Computed values

formula & symmetry & experiment & theory & E$_{f}$ [eV/atom] \\
\hline
tetragonal ZrO$_{2}$ & - & ZrO2 (baddeleyite, P21/c): formation enthalpy -1100.6 kJ/mol, or -3.8023 eV/atom & PBE0 & -3.6 \\
Ge3 Te4 & Fd-3m & - & r2SCAN+rVV10 & 0.1 \\
chalcopyrite CaGeN$_{2}$ & - & - & r2SCANh & -0.8 \\
V2OF5 & P1 & - & DFT-r2SCAN & -3.2 \\
RbAgPS3 & C2/m & - & DFT-r2SCAN & -0.7 \\
Y(OH)S & Pnma & - & DFT-r2SCAN & -2.2 \\
strontium tin sulfide SrSn$_{3}$S$_{4}$ & R3m & - & DFT-r2SCAN & -1.0 \\
As2 Sb4 Se3 & C2/m & - & r2SCAN+rVV10 & -0.1 \\
Li1 N1 O3 & R-3c & formation enthalpy -482.33 kJ/mol (298 K) & rev-vdW-DF2 & -1.1 \\
Ruddlesden–Popper Sr$_{3}$Sn$_{2}$O$_{7}$ & Cmc2$_{1}$ & - & DFT-HSE06 & -2.4 \\
tantalum niobium germanide TaNb$_{4}$Ge$_{3}$ & I4/mcm & - & DFT-r2SCAN & -0.5 \\
KNa$_{8}$Ag$_{4}$ intermetallic & I4/mmm & - & DFT-r2SCAN & 0.0 \\